Computed values

DFT (LDA) predicts that P21/c-ZrO2 (pinned to the (011) surface mesh of the polar phase at 0% biaxial strain, own lowest-energy film orientation) (remark: not checked against measurements) has a shortest lattice parameter of the pseudocubic cell of 5.075 Å, an intermediate axis length of the pseudocubic unit cell of 5.213 Å and a longest pseudocubic axis of 5.356 Å.

DFT-r2SCAN gives antipolar orthorhombic (Pbca) HfO2 with Sn on 6.25% of the cation sites and uncompensated vacancies on 1.56% of the O sites (stress-free, one quasi-random Hf30Sn2O63 cell) (remark: not checked against measurements) a shortest lattice parameter of the pseudocubic cell of 4.998 Å, an intermediate axis length of the pseudocubic unit cell of 5.075 Å and a longest pseudocubic axis of 5.235 Å.

r2SCAN+rVV10 predicts that antipolar orthorhombic Pbca Hf0.5Zr0.5O2 (on a (001) polar-phase template at -1% epitaxial strain, in its own energetically favored orientation, one Hf16Zr16O64 quasirandom configuration) (remark: not checked against measurements) has a shortest lattice parameter of the pseudocubic cell of 4.989 Å, an intermediate axis length of the pseudocubic unit cell of 5.088 Å and a longest pseudocubic axis of 5.198 Å.

r2SCAN+rVV10 predicts that silicon-doped HfO2, antipolar orthorhombic phase (Pbca), dopant concentration 6.25% of cation sites (on a (001) polar-phase template at -1% epitaxial strain, in its own energetically favored orientation, one Hf30Si2O64 quasirandom configuration) (remark: not checked against measurements) has a shortest lattice parameter of the pseudocubic cell of 4.938 Å, an intermediate axis length of the pseudocubic unit cell of 5.043 Å and a longest pseudocubic axis of 5.217 Å.